Compound & Space group & System & Functional & Result & observed \\
\hline
Na2AgBi3S6 & C2/m & -1% biaxial strain in the (001) plane & DFT-PBE & a 20.76 Å; cell length b 4.013 Å; unit-cell parameter c 7.194 Å; crystallographic density Dx 5.698 g/cm3; ⟨dNN⟩ 2.801 Å; min. Na–1NN distance 2.860 Å & - \\
SnO & Pmn2_1 & -1.2% biaxial strain in the (010) plane & rVV10 & a 3.369 Å; cell length b 5.923 Å; unit-cell parameter c 3.880 Å; crystallographic density Dx 5.780 g/cm3; ⟨dNN⟩ 2.171 Å; min. O–1NN distance 2.171 Å & unstrained SnO (cubic or tetragonal): density = 6.446 g/cm³ \\
Al2TaNbO8 & Pnc2 & -0.75% biaxial strain in the (100) plane & DFT-r2SCAN & a 4.791 Å; cell length b 4.443 Å; unit-cell parameter c 11.21 Å; crystallographic density Dx 6.345 g/cm3; ⟨dNN⟩ 1.883 Å; min. Al–1NN distance 1.874 Å & - \\
ZnSiO3 ilmenite & - & at 4.5 GPa & DFT-PBEsol & a 4.749 Å; unit-cell parameter c 13.62 Å; crystallographic density Dx 5.298 g/cm3; ⟨dNN⟩ 1.813 Å; average distance from the Si site to its 6 nearest neighbors 1.796 Å & ZnSiO3 (ilmenite, R-3) at ambient pressure: a = 4.746, c = 13.757 Å, density = 5.253 g/cm³ (X-ray density, powder X-ray diffraction) \\
Mn3NiSi2O8 & Imma & - & PBE+U & a 5.879 Å; cell length b 11.85 Å; unit-cell parameter c 8.654 Å & - \\
BaSrPd4As4 & C2/m & - & DFT-PBE & a 11.33 Å; cell length b 4.492 Å; unit-cell parameter c 9.013 Å; crystallographic density Dx 7.493 g/cm3; ⟨dNN⟩ 2.719 Å; conventional-cell β 113.4 deg & - \\
SnGeSi2O8 & P2/m & +0.75% biaxial strain in the (001) plane & DFT-PBEsol & a 4.429 Å; cell length b 2.896 Å; unit-cell parameter c 8.774 Å; crystallographic density Dx 5.542 g/cm3; ⟨dNN⟩ 1.833 Å; min. Ge–1NN distance 1.900 Å & - \\
ZrSnS2Se2 & - & sheet, -2% uniaxial strain along a shortest lattice vector & DFT-PBEsol & a 3.603 Å; cell length b 6.559 Å; ⟨dNN⟩ 2.568 Å; thickness d from the bottommost to the topmost atom 3.211 Å; min. Se–1NN distance 2.667 Å; maximum first-shell bond length around selenium 2.725 Å & - \\
CoNiAl2 & Cmcm & +2% biaxial strain in the (001) plane & DFT-PBE & a 5.806 Å; cell length b 8.342 Å; unit-cell parameter c 4.037 Å; crystallographic density Dx 5.830 g/cm3; ⟨dNN⟩ 2.484 Å; min. Al–1NN distance 2.481 Å & - \\
Ta2V3Si & P63/mmc & - & DFT-r2SCAN & a 4.922 Å; unit-cell parameter c 8.351 Å; crystallographic density Dx 10.29 g/cm3; ⟨dNN⟩ 2.587 Å; min. Ta–1NN distance 2.888 Å; maximum first-shell bond length around tantalum 3.147 Å & - \\
ordered MgS0.5Se0.5 & P-4m2 & -2% biaxial strain in the (001) plane & DFT-PBEsol & a 4.017 Å; unit-cell parameter c 5.946 Å; crystallographic density Dx 2.763 g/cm3; ⟨dNN⟩ 2.478 Å; min. Se–1NN distance 2.543 Å; maximum first-shell bond length around selenium 2.543 Å & - \\
ordered Ta0.5Nb0.5Co3 & P-6m2 & - & DFT-PBEsol & a 5.109 Å; unit-cell parameter c 4.105 Å; crystallographic density Dx 11.23 g/cm3; ⟨dNN⟩ 2.457 Å; min. Nb–1NN distance 2.556 Å; maximum first-shell bond length around niobium 2.571 Å & - \\